Computed values

| Compound | Space group | Theory | Elastic constant C44 [GPa] | Hill-averaged Poisson ratio | Longitudinal sound velocity vl (polycrystalline) [km s⁻¹] | Transverse wave speed cT in a polycrystalline solid [km s⁻¹] | Debye temperature from elastic constants [K] |
|---|---|---|---|---|---|---|---|
| tetragonal Ca1 N1 Ru1 | P4_2/mmc | PET-OMAD-S (machine-learned potential) | 48.72 | 0.276 | 6.083 | 3.381 | 451.3 |